DFT results

Task: estimate the HSE result for PaLuBa₂O₆ [Fm3̄m, No. 225].
Answer: computed band gap 5.40 eV

Q: What does HSE give for TlIF₄ [I4/mcm, No. 140]?
A: The computed band gap is 4.47 eV.